Au migration by the interstitial mechanism in cubic Sc2O3 (space group Ia-3) (path: the lowest for long-range travel, charge +1) was studied in r2SCAN (remark: a rival form or path lies close; not checked against measurements), where its diffusion barrier at -1.5% volume change under isotropic (hydrostatic) strain equals 1.396 eV, its diffusion barrier at +1.5% volume change under isotropic (hydrostatic) strain equals 1.160 eV, its minimum hopping barrier among orientations at ε_biaxial = -2% in the (001) plane equals 1.455 eV, its minimum hopping barrier among orientations at ε = -1% under uniaxial stress σ ∥ [110] equals 1.239 eV and its minimum hopping barrier among orientations at ε = +1% under uniaxial stress σ ∥ [110] equals 1.167 eV.
Within PBE0-D3(BJ)//ωB97X-D3(BJ), gaseous Co(EtCp)(OH)⁺ (singlet, cation of: (ethylcyclopentadienyl)(hydroxo)cobalt) (remark: a ground state's spin is unsure) is found to have a quintet energy relative to the singlet without ZPE or thermal corrections of 0.29 eV.
Within DD-r2SCAN, As at the Al position (AsAl) in AlN (aluminum nitride) (net spin 1 μB at charge -3 and 0 μB at charge -4) (remark: one charge is never the lowest (negative U); an unsure charge correction) is found to have a ΔQ in the one-dimensional configuration coordinate diagram (-3/-4) of 1.74 amu^½ Å and a largest atom displacement on changing charge state, -3/-4 of 0.21 Å.
The reaction BCl3 → BCl2* + Cl* (dissociative adsorption) on clean Ge(100)-p(2×2) with buckled dimers (1.28 nm² cell) was studied in r2SCAN+rVV10 (remark: not checked against measurements), where its energy of adsorption before reaction, with negative values for bound states equals -0.99 eV, its reaction energy relative to the separated reactants equals -1.31 eV and its E(product, best site found) − E(separated reactants) equals -1.49 eV.
An O atom (bonded to 2 In and 1 Ga at 1.83 to 2.21 Å) in amorphous In-Ga-O with In:Ga = 1:1 (defect-free, quenched sample 8) was studied in HSE06 on r2SCAN geometries (remark: such values missed their lab check; a learned potential made the glass), where its C_Q (e²qQ/h) of ¹⁷O equals 4.70 MHz.
An O atom (neighbours Ga at 1.86 Å (which has 5 O), Ga at 1.87 Å (3 O), Ga at 1.87 Å (4 O); 2.99 Å from the defect) at an O vacancy with one H 2.3 Å away (charge 0; as H on metal; the missing O was bonded to 3 Ga; the metals nearest to the vacant site are Ga at 1.8 Å, Ga at 2.0 Å, Ga at 2.2 Å, Ga at 3.1 Å and Zn at 3.4 Å) in amorphous Ga-Zn-O with Ga:Zn = 5:1 was studied in HSE06 on r2SCAN geometries (remark: not checked against measurements; a learned potential made the glass; this form is never the stable one in HSE06), where its oxygen-17 isotropic hyperfine coupling (HFC) equals -50.0 MHz, its ¹⁷O hyperfine tensor eigenvalue closest to zero equals -42.5 MHz, its ¹⁷O hyperfine tensor eigenvalue of second-largest magnitude equals -43.0 MHz and its largest-magnitude principal value of the ¹⁷O hyperfine tensor equals -64.4 MHz.
GaSb (gallium antimonide) (space group No. 216) (under a constant hydrostatic tension of 2 GPa, in tension along [111], other stresses relaxed, stress and strain counted from the hydrostatic state) was studied in r2SCAN, where its lateral strain ε_lat normal to the plane containing the load axis and [11̄0] at 13.8% longitudinal tensile strain equals -0.9 %, its lateral strain ε_lat normal to the plane containing the load axis and [11̄0] at 15% longitudinal tensile strain equals -0.9 %, its lateral strain ε_lat normal to the plane containing the load axis and [11̄0] at 15.6% longitudinal tensile strain equals -0.9 %, its lateral strain ε_lat normal to the plane containing the load axis and [11̄0] at 16.2% longitudinal tensile strain equals -0.9 % and its lateral strain ε_lat normal to the plane containing the load axis and [11̄0] at 17.5% longitudinal tensile strain equals -0.8 %.
Within harmonic transition-state theory on r2SCAN+rVV10//rev-vdW-DF2, OCHC(C)CHO(ads) → CHC(C)CHO(ads) + O(ads) on the Ir(100) surface (remark: the same calculation in rev-vdW-DF2 missed its lab check on barriers) is found to have a log10 of the forward rate coefficient in s⁻¹ at 200 °C of -1.9, a log10 of the forward rate coefficient in s⁻¹ at 300 °C of 0.8, a log10 of the forward rate coefficient in s⁻¹ at 400 °C of 2.8 and a log10(k_rev/s⁻¹) at 300 °C, per site at unit coverages of 5.0.